DFT results

1. ScIn3GaN5 (R3m): PET-OMat-S (machine-learned potential) compression modulus 128 GPa
2. InCsS₂ (I-4m2, tetragonal): PET-OMAD-S (machine-learned potential) compression modulus 34 GPa
3. Al₂NP (Pmn2₁, orthorhombic): DFT (PBEsol) compression modulus 119 GPa
4. ordered Mg₀.₂₅Cd₀.₅Zn₀.₂₅S (Pm, monoclinic): SevenNet-0 (machine-learned potential) compression modulus 55 GPa
5. Sc₂S₂Se (R-3m, rhombohedral): DFT-LDA compression modulus 40 GPa
6. PdLi₅ (P-62m, hexagonal): HSE03 compression modulus 26 GPa
7. ordered Cd₂Sn₀.₅Ge₀.₅O₄ (C2/m, monoclinic): HSE12 compression modulus 144 GPa
8. SbInO3 (Pnma): MACE-MPA-0 (machine-learned potential) compression modulus 109 GPa
9. Pb4SSe2Te (P2/m): PET-OMat-S (machine-learned potential) compression modulus 45 GPa
10. BiPtBaO₆ (P312, trigonal): DFT (PBEsol) compression modulus 86 GPa
11. LaSc₂Ba (P4/mmm, tetragonal): DFT (PBEsol) compression modulus 25 GPa
12. MgLiAs (F-43m, cubic): DFT (PBEsol) compression modulus 49 GPa
13. CdSiN2 (I-42d): PET-OMAD-S (machine-learned potential) compression modulus 180 GPa
14. W₄SiC₂P (P-6m2, hexagonal): PET-OMAD-S (machine-learned potential) compression modulus 232 GPa
15. SrAgAs (P63/mmc): DFT (PBEsol) compression modulus 56 GPa
16. LaHfIr2 (P4/mmm): DFT (PBEsol) compression modulus 154 GPa